First-principles data

formula  symmetry  functional  energy of formation [eV/atom]
TiSiC  I$\bar{4}$m2  DFT-PBEsol  -0.05